Computed values

We ran DFT (PBEsol) on Ra$_4$Sb$_3$ (space group I$\bar{4}$3d) and found that its shear modulus is 13 GPa and its Young's modulus is 33 GPa.
We ran r2SCAN+rVV10 on GaAlS$_3$ (space group Cmc2$_1$) and found that its shear modulus is 26 GPa and its Young's modulus is 67 GPa.
When Ni$_4$Pt$_3$ (space group R$\bar{3}$m) is calculated with DFT (r2SCAN), the shear modulus is 94 GPa and the Young's modulus is 248 GPa.
When Sr$_9$Y$_2$Bi$_2$Se$_9$ (space group C2/m) is calculated with DFT (r2SCAN), the shear modulus is 31 GPa and the Young's modulus is 75 GPa.